DFT results

amorphous SiO2 with 4.1 OH per nm², RuO4 adsorbed on a full inhibitor layer of CF3COOH (bound by CF3COOH + OH* → C2O2F3* + H2O; 3.4 per nm²), less one molecule per cell,, 1.45 nm² cell | rev-vdW-DF2//r2SCAN+rVV10 (remark: not checked against measurements; one patch of a glass that a learned potential made; the slab has a lower form) | molecular adsorption energy (negative if bound) -0.38 eV
isolated system of one neutral sulfur atom and one neutral titanium atom, lowest electronic state found, classical scattering by the repulsive part of the potential, by centre-of-mass energy | scalar-relativistic MP2 (remark: not checked against measurements) | momentum-transfer cross section (at 100 eV) 3.17 Å² | momentum-transfer cross section (at 300 eV) 1.90 Å² | momentum-transfer cross section (at 1000 eV) 0.885 Å² | momentum-transfer cross section (at 3000 eV) 0.391 Å²
CH3NC(CH3)NCH2 + O → CH3NC(CH3)NCH + OH reaction with all species adsorbed on Co(0001) | RPBE//rev-vdW-DF2 (remark: not checked against measurements) | reaction energy (each species adsorbed separately) 0.11 eV
monoclinic hafnium dioxide, silicon on the hafnium site (Si_Hf), net spin 0 μB at charge 0 and 1 μB at charge -1, in a metastable form at charge 0 | HISS (remark: this method missed its lab check) | transition level above valence band (0/-1) 5.26 eV | transition level below conduction band (0/-1) 1.31 eV
HgCd2 in I4/mmm | r²SCAN | lattice constant a 3.979 Å | lattice constant c 8.640 Å [measured: a = 3.965, c = 8.607 Å (MoSi2 type)]
Nb5B6 in Cmmm, r2SCAN structure, axes a < c < b | r2SCAN + spin-orbit coupling + Boltzmann transport with a constant mean free path (remark: not checked against measurements) | transverse orbital magnetoresistance Δρ/ρ (averaged over three axes, with field times mean free path at 100 T nm) 2.0 % | transverse orbital magnetoresistance Δρ/ρ (averaged over three axes, with field times mean free path at 1000 T nm) 52 % | longitudinal orbital magnetoresistance Δρ/ρ (averaged over three axes, with field times mean free path at 100 T nm) 0.79 % | longitudinal orbital magnetoresistance Δρ/ρ (averaged over three axes, with field times mean free path at 1000 T nm) 15 %
gas-phase dissociation RhCp(PH3) → RhCp + PH3 | ωB97M-V//ωB97X-D3(BJ) (remark: not checked against measurements; a ground state's spin is unsure) | bond dissociation energy at 0 K 1.39 eV
hydroxylated m-ZrO2(-111) surface (4.5 bridging OH/nm²), reaction MoCp2H2 → MoH(C5H5)2* + H* (MoCp2H2 = bis(cyclopentadienyl)dihydridomolybdenum), 1.33 nm² cell, gas at 10 Pa | transition-state theory on r2SCAN+rVV10 (remark: this method missed its lab check on sticking probabilities; includes a rearrangement of the surface; the product can fall back, so it assumes a further step that takes 1 s; with estimated vibrations) | log10 of the net rate per site in s⁻¹, ignoring competing reactions (150 °C) -17.4 | log10 of the net rate per site in s⁻¹, ignoring competing reactions (250 °C) -14.2 | log10 of the net rate per site in s⁻¹, ignoring competing reactions (350 °C) -12.9 | log10 of the net rate per site in s⁻¹, ignoring competing reactions (450 °C) -13.0
a-Ga2O3, O atom (bonded to 3 Ga; 3.04 Å from the defect) at an O vacancy holding two H (charge +2; as one H on metal and a hydroxyl; the missing O was bonded to 3 Ga; nearest metals Ga at 1.8 Å, Ga at 1.8 Å, Ga at 2.6 Å, Ga at 3.1 Å and Ga at 3.5 Å) | r²SCAN (remark: not checked against measurements; a learned potential made the glass; without the cell's charged background, about 0.2 eV higher per unit of positive charge; with the core hole its sign may differ) | initial-state O 1s binding-energy shift (relative to its element's mean in the defect-free film) 0.82 eV | initial-state O 1s binding-energy shift (relative to the same atom without the defect) 0.08 eV
lutetium tetraboride (LuB4) in P4/mbm, r2SCAN structure | GGA-PBEsol | product ρλ of resistivity and mean free path (constant mean free path, along a) 41.0 ×10⁻¹⁶ Ω m² | product ρλ of resistivity and mean free path (constant mean free path, along c) 18.2 ×10⁻¹⁶ Ω m² | product ρλ of resistivity and mean free path (constant mean free path, from the conductivity's mean over directions) 28.9 ×10⁻¹⁶ Ω m²
amorphous indium zinc oxide with an atomic In:Zn ratio of 2:1, In atom (neighbours O at 2.11, 2.14, 2.20, 2.21, 2.22 and 2.28 Å; nearest metal In at 3.17 Å), defect-free, quenched sample 2 | HSE06 ΔSCF on r2SCAN geometries (remark: not checked against measurements; a learned potential made the glass) | core-level In 3d binding-energy shift (relative to its element's mean in the defect-free film) 0.05 eV
a-InGaZnO4, O atom (bonded to 1 In, 2 Ga and 1 Zn; 2.65 Å from the defect) at an O vacancy holding two H (charge +2; as one H on metal and a hydroxyl; the missing O was bonded to 2 Ga and 1 Zn; nearest metals Ga at 2.0 Å, Zn at 2.1 Å, Ga at 2.5 Å, Ga at 3.1 Å and In at 3.4 Å) | r²SCAN (remark: such values missed their lab check; a learned potential made the glass) | quadrupole coupling C_Q of ¹⁷O 3.22 MHz | field-gradient asymmetry η 0.55